Calculated properties

Within MS2, an atomically thin sheet of ordered GaSe$_{0.625}$Te$_{0.25}$S$_{0.125}$ (remark: doubtful: it includes the strain energy of another functional's geometry) is found to have an alloy formation energy referenced to the corresponding Ga$_8$Se$_5$S$_3$ and Ga$_8$Se$_5$Te$_3$ sheets of 3.049 meV atom⁻¹.